| formula | symmetry | case | theory | result |
|---|---|---|---|---|
| ordered Ga₀.₂₅Al₀.₇₅N | Pm | cadmium dopant on an aluminum site (CdAl) (site 1 of 3), 1/12 substitution | DFT (r2SCAN) | unit-cell parameter a 5.061 Å; lattice constant b 3.161 Å; unit-cell edge length c 5.480 Å; mean distance between the dopant and its 4 nearest neighbours 2.182 Å; volumetric strain based on volume per atom 2.923 % |
| BiSbSe₂Te | R3m | 2D form, 3 layers thick | PBE+D3(BJ) | cleavage energy E_cl 0.42 J/m² |
| NbO₇P₂ | Pa3̄ | bismuth dopant on a niobium site (BiNb), 1/4 substitution | DFT (PBEsol) | substitution energy E_sub 1.57 eV |
| Br₈CdLi₂Na₄ | I4/mmm | - | DFT (PBEsol) | mean high-frequency relative permittivity 3.232 |
| AlGaO₄Zn | Imma | - | DFT (PBEsol) | density 5.401 g/cm^3; mean NN distance 1.937 Å; unit-cell parameter a 5.772 Å; lattice constant b 5.847 Å; unit-cell edge length c 8.238 Å; average distance between Ga and its 6 nearest neighbours 1.988 Å |
| Cl₁₂Cs₄GeTi | R3̄m | neutral chlorine vacancy (VCl) (next to 1 Ti), pure-element reservoirs, 36-atom supercell | SevenNet-l3i5 (machine-learned potential) | E_form 1.51 eV |
| Ge₅PbSi₃Sn | Cm | - | PET-OMat-S (machine-learned potential) | K_0 55 GPa |
| tetragonal S₂Si(110) surface | - | 9.5 Å thick | PBE+D3(BJ) | IP 6.63 eV |